Sr2Ag2HfSe5 (space group C2/m) by DFT-PBEsol → volume 24 A^3/atom
Li2ClBr (space group P-4m2, #115), at 0.5 gigapascals by DFT-r2SCAN → computed energy gap 5.9 eV
Ca2La4Co3Ni (space group Cm) by DFT-r2SCAN → mean bond length at the Ni site for 9-fold coordination 2.920 Å, mean bond length at the Co site for 9-fold coordination 2.899 Å
Ca3PBr3 (space group Pm-3m, #221) by r²SCAN+D3(BJ)-ATM → volume 28 A^3/atom